DFT results

free pair of neutral magnesium and niobium atoms, lowest electronic state found, classical scattering by the repulsive part of the potential, by centre-of-mass energy by scalar-relativistic Hartree-Fock (remark: not checked against measurements) => momentum-transfer cross section (at 100 eV) 3.77 Å², momentum-transfer cross section (at 300 eV) 2.08 Å², momentum-transfer cross section (at 1000 eV) 1.00 Å², momentum-transfer cross section (at 3000 eV) 0.469 Å²
gaseous SbHCl2, name: dichlorohydridoantimony by ωB97X-D3(BJ) => zero-point energy 0.262 eV
hydrogenated a-Si containing 10 atomic percent hydrogen (represented by H12Si108), reaction Si-Si + NH3 → Si-NH2 + H-Si of one molecule with one Si-Si bond, at one 2.48 Å bond picked for a low transition state, with the attacked Si bonded to 1 H and 3 Si, and the leaving Si to 4 Si at angles of 101°, 118° and 126° to the bond by r²SCAN on r²SCAN+rVV10 geometries (remark: barely checked against measurements; a learned potential made the glass; other bonds change too; probably about 0.2 eV too low, to judge by coupled cluster on molecules; the highest of 2 saddles; includes the molecule's move from another atom, where it may react more easily) => activation barrier (from the molecule's lowest state beside the bond) 1.46 eV
Te_S point defect in suspended monolayer 2H-MoS2 by dielectric-dependent range-separated hybrid r²SCAN => most stable charge with Fermi level in mid gap 0.00 e, only stable charge 0.00 e
glassy InGaZnO4, O atom (bonded to 2 In, 1 Ga and 1 Zn; 3.72 Å from the defect) at an O vacancy (charge +2; the missing O was bonded to 1 In and 3 Zn; nearest metals Zn at 2.2 Å, In at 2.2 Å, Zn at 2.4 Å, Zn at 2.5 Å and Zn at 3.3 Å) by HSE06 on r²SCAN geometries (remark: such values missed their lab check; a learned potential made the glass) => quadrupole coupling C_Q of ¹⁷O 3.21 MHz
dissociation of TeOCl into TeCl and O in the gas phase by CCSD(T)//ωB97X-D3(BJ) (remark: not checked against measurements) => bond dissociation energy at 0 K 3.63 eV
substrate-free HfO2 film with a thickness of 6 cation layers, cut parallel to the (001) plane of the polar Pca21 crystal, polar axis c, 1×2 cell, with 2 × (OH⁻ added on the positive face and H⁺ added on the negative face), doped with 1 Ta for Hf and 1 N for O per 52 Å² cell, dopants in the outermost cation layer at the polarization's positive face by one-shot HSE06 on r²SCAN+rVV10 orbitals and geometries (remark: not checked against measurements; includes a lasting rearrangement of the host) => solution energy (taking up monoclinic TaON and giving off monoclinic HfO2) -0.689 eV per Ta
amorphous SiO2 surface model (OH coverage = 4.1 nm⁻²), band of the Si-O stretch of OH bonded to Hf and Si (mixed with the bend of OH bonded to Si; one mode per cell) at the reacting site after the step O-H* + HfCl4 → O-HfCl3* + HCl, 1.5 nm² cell by DFT (PBEsol) (remark: not checked against measurements; one small patch, and a learned potential made the glass; the product may have lower forms; rough, from few k-points) => infrared intensity (per cell, summed over both in-plane directions) 160 km/mol
otherwise H-covered Si(001)-2×1, band of the bend of SiH bonded to Cl and two Si (the higher in wavenumber of 2 such; one mode per cell) at the reacting site before the step Cl* + H* → HCl(g) (with both atoms from the first of two neighbouring top atoms that aren't dimerised (SiH-Cl and SiH-H); each site atom also has an outer H), 2.4 nm² cell by rev-vdW-DF2 (remark: not checked against measurements) => infrared intensity (per cell, field normal to the surface) 15 km/mol
hexagonal GaN (P63mc) in which S substitutes for 2.08% of the N (dopant concentration 9.2×10²⁰ cm⁻³), periodic array of neutral dopants, at the undoped r2SCAN lattice, no spin-orbit coupling by TASK on r²SCAN geometries (remark: not checked against measurements) => dopant scattering potential for electrons (rms matrix element times cell volume, between states 0.61 Å⁻¹ apart and 1.21 eV from the band edge) 44 eV Å³
O2 adsorbate on Ru(0001) precovered with ethylcyclopentadienyl at an areal density of 1.3 nm⁻², 1.59 nm² cell by rev-vdW-DF2 (remark: an adsorbed state may be short-lived; only a state on top of the layer, and a chemisorbed one may have been missed) => O-O bond length within the adsorbate 1.24 Å
ordered Hf0.5Zr0.5O2 in Pc, Hf-site Co (Co_Hf), net spin 4 μB at charge -1 and 3 μB at charge -2 by DD-r²SCAN + one-dimensional multiphonon theory with HSE06 coupling (remark: a real capture probably passes through an excited state; the host also self-traps holes; from an extrapolated curve; other routes probably dominate; depends on where the coupling is taken; such values missed their lab check badly, and real capture can be far faster) => direct multiphonon capture cross-section at 300 K (hole capture at charge -2) 3.9e-17 cm²
wurtzite AlN in P63mc, Na on Al's site, charge -2, no free-carrier scattering, 1e20 defects/cm³ by PBEsol (partly with r²SCAN force constants) + T-matrix and Boltzmann transport (remark: the same calculation in r2SCAN missed its lab check on dopants that give free carriers) => mean phonon-defect scattering rate from the mass change alone (2 THz) 0.0029 ns⁻¹, mean phonon-defect scattering rate from the mass change alone (3 THz) 0.015 ns⁻¹, mean phonon-defect scattering rate from the mass change alone (4 THz) 0.050 ns⁻¹, mean phonon-defect scattering rate from the mass change alone (6 THz) 0.35 ns⁻¹, mean phonon-defect scattering rate from the mass change alone (8 THz) 2.0 ns⁻¹, mean phonon-defect scattering rate from the mass change alone (12 THz) 4.0 ns⁻¹
reaction SiCl3* → SiCl2* + Cl* on C49-TiSi2(021) by non-spin-polarized r²SCAN+rVV10//rev-vdW-DF2 in VASP (remark: the same calculation in rev-vdW-DF2 missed its lab check; these minima needn't be the lowest) => forward barrier from the local minimum just before the transition state 0.042 eV, reverse barrier from the local minimum just after the transition state 0.325 eV
BAs (boron arsenide) in F-43m, slip by 1/2[110] on the (001) plane, between atomic planes 1.20 Å apart by PBEsol on r²SCAN geometries (remark: not checked against measurements) => unstable stacking fault energy (relaxed only along the normal) 4635 mJ/m²
a Si vacancy near the interface of SiO2 on 4H-SiC(11-20), 2.2 Å into the 4H-SiC from interface 2, at a site bonded to 4 C by DFT (r2SCAN) (remark: one site in one model; a metastable level in HSE06; the defect moves or rebonds away from this site; includes a wider rearrangement of the stack; the same calculation in HSE06 missed its lab check) => transition level above valence band of 4H-SiC (+1/0) 2.05 eV, transition level above valence band of 4H-SiC (0/-1) 1.65 eV
a W vacancy in a stack of amorphous Al2O3 between W(110) electrodes with 6.2 more O per nm², in the electrode's outer plane at interface 1, at a site bonded to 2 O + 6 W, 8.8×10¹³ per cm² by hybrid DFT (HSE06) (remark: one site in one model; includes a wider rearrangement of the stack; a hybrid's energy for a metal is a doubtful reference; not checked against measurements) => formation energy at the electrode's Fermi level (against bcc W) 1.24 eV
bare Pt(111), one impact of a neutral 4 eV Xe atom, incident at 45° from the normal, on a line that passes 0.70 Å from Pt at the top and 1.57 Å from Pt at the top, slab at 0 K by r²SCAN molecular dynamics (remark: one trajectory, not a mean) => kinetic energy of the atoms that stay (at the run's end, after 449 fs) 0.55 eV, gain in potential energy (at the run's end, after 449 fs) 0.77 eV, energy carried off by the damping that stands for the surrounding solid (at the run's end, after 449 fs) 0.34 eV
RuAl (ruthenium aluminide) in Pm-3m, freestanding (110) thin film (t = 0.63 nm), 3 atomic layers, with 7.9 O atoms/nm² adsorbed in an ordered layer on the top face, 300 K, current along [001], by projection on atomic spheres by DFT (r2SCAN) (remark: magnetic here, unlike the bulk, perhaps spuriously; functionals differ widely on its moments) => share of the ballistic conductance (on the adsorbed O) 1.9 %, share of the ballistic conductance (layer 1 from the top, Al/Ru) 32.3 %, share of the ballistic conductance (layer 2 from the top, Al/Ru) 37.1 %, share of the ballistic conductance (layer 3 from the top, Al/Ru) 28.7 %
dissociation of adsorbed Hf(NH)Cl4 into adsorbed Hf(NH)Cl3 and Cl on the Hf/N-terminated HfN(100) surface by rev-vdW-DF2 (remark: this method missed its lab check; the program warned about an electronic state; the barrier may be too low, as DFT didn't follow the whole path) => activation barrier from the adsorbed reactant 0.53 eV
gas-phase dissociative electron attachment e⁻ + Sn(OEt) → Sn + OEt⁻ by ωB97M-V//ωB97X-D3(BJ) (remark: not checked against measurements; an atom's spin-orbit lowering may be too small) => thermochemical threshold energy at 0 K 1.53 eV
Ta (tantalum metal) in Im-3m, in tension along [110], other stresses relaxed by DFT (r2SCAN) (remark: past the first instability in r2SCAN) => stiffness of the softest long-wavelength acoustic wave (at 10% tensile strain) 23.4 GPa, stiffness of the softest long-wavelength acoustic wave (at 12.5% tensile strain) 32.5 GPa, stiffness of the softest long-wavelength acoustic wave (at 20% tensile strain) 10.8 GPa, stiffness of the softest long-wavelength acoustic wave (at 30% tensile strain) -9.2 GPa
gas-phase dissociation InCl3(NMe3) → InCl3 + NMe3 by B2GP-PLYP-D3(BJ)//ωB97X-D3(BJ) (remark: not checked against measurements) => bond dissociation energy at 0 K 1.68 eV
zinc-blende GaAs in F-43m, Zr on Ga's site, charge +1, no free-carrier scattering, 1e20 defects/cm³ by HSE06 (partly with r²SCAN force constants) + T-matrix and Boltzmann transport (remark: the same calculation in r2SCAN missed its lab check on dopants that give free carriers; the defect's scattering is probably a little low; from a small supercell, whose images affect the defect strongly) => lattice thermal conductivity at 300 K (with only the defect's force-constant change) 25.9 W/(m K)
alpha-gallium(III) nitride, F-F pair (F_i–F_i), charge -1, spin 1/2, about Cs symmetry, nucleus: Ga with 4 N at 1.96 to 1.97 Å, 2.46 Å from the atom with the most spin by PBEsol on HSE06 geometries => quadrupole coupling eQVzz/h of ⁶⁹Ga 4.46 MHz, net spin on the atom (in its Voronoi cell) 0.006 electrons
C2H5* dissociation to C2H4* + H* at the (0001) surface of cobalt by rev-vdW-DF2 (remark: not checked against measurements) => reaction energy (each species adsorbed separately) -0.35 eV
amorphous Al2O3 film surface with an areal OH density of 7.2/nm², reaction O-H* + AlMe2(OiPr) → O-AlMe2* + iPrOH (AlMe2(OiPr) = isopropoxodimethylaluminium), 1.11 nm² cell by r²SCAN+rVV10 (remark: not checked against measurements; includes a surface proton's move; one patch of a glass that a learned potential made; the slab has a lower form) => reaction energy (from the separated reactants to the adsorbed products) -2.42 eV, reaction energy (from the separated reactants to the separated products) -1.79 eV, desorption energy of the gaseous product 0.62 eV
otherwise clean Si(001)-2×1, with one Ge atom in the nearest like top site that isn't bonded to the site, reaction PH2* → PH* + H* (decomposition of an adsorbed fragment; the group's H moves to a surface Si atom that is two bonds from its site, and its P atom bonds to a surface Ge atom that is two bonds from its site) at the two atoms of one dimer (Si-PH2 and Si-H), 2.36 nm² cell by HSE06-D3(BJ)//r²SCAN+rVV10 (remark: r2SCAN+rVV10 missed its lab check on barriers; a bare dimer is flat rather than buckled in some state; a spin crossing wasn't calculated; its electronic state is in doubt) => reverse barrier 0.97 eV
Al (aluminum) in Fm-3m, In_Al at the (111) intrinsic stacking fault by r²SCAN (VASP) => relaxation volume (far from the fault) 9.6 Å³
first transition state in the aqueous cleavage of the Si-C bond of Si(OH)3-CH2SiH3 (a cluster model of SiC or SiCO) by HF, 4 further explicit waters, etchant at 1 mol/L, dissociative path; at this point: Si-C breaks and 2 H transfers by B3LYP-D4/C-PCM => Si-C distance (bond to the leaving group) 1.955 Å, magnitude of the imaginary frequency 540 cm-1
polar o-HfO2 co-doped on the cation sublattice with La (3.12%) and Nb (3.12%), stress-free, one quasi-random Hf30LaNbO64 cell, uniform polarization reversal with the polar and spacer layers swapping roles by DFT (r2SCAN) (remark: not checked against measurements; another path to the same state is lower) => switching barrier 53.4 meV per formula unit
bare Cu(100) surface, ordered monolayer of the phosphonic acid C6H7O3P (R-PO(OH)2 → RPO3* + H2, R = phenyl), 5.26 molecules per nm², 2 per cell by optB88-vdW on rev-vdW-DF2 geometries (remark: this kind of calculation missed its lab check; such changes were mostly too negative; noisy by about 0.05 eV) => change in work function on coating -0.04 eV